Q: What does WC give for BiIn$_2$Sb (P-4m2)?
A: The mixing energy relative to InSb and InBi in the F-43m structure is 4.820 meV/atom.